DFT results

WRu2Zn (Fm-3m, cubic), (110) facet, d_slab = 6.4 Å by BLYP (remark: doubtful: it includes the strain energy of another functional's geometry) => surface energy per unit area 1.87 J/m²